Simulation summary

Task: estimate the r2SCAN+rVV10 result for GaMe3 adsorbed on Si(100)-(2×1), with one Cl on each dimer atom (coverage 0.85 per nm², reacted: split into GaC2H6Cl (with Cl from the surface, unbound) and CH3 (on Si), 1 Ga-C bond opened) (remark: not checked against measurements; other products may be lower).
Answer: energy change on reactive adsorption of the gas-phase molecule (negative if exothermic) -1.19 eV

Q: What does RPBE-D3//r2SCAN+rVV10 give for CF2 on α-cristobalite SiO2 (101) with 4.9 F per square nanometre (coverage 0.61 per nm², reacted: CF3 (with F from the surface, on Si)) (remark: not checked against measurements; other products may be lower)?
A: The energy change on reactive adsorption of the gas-phase molecule (negative if exothermic) is -0.64 eV.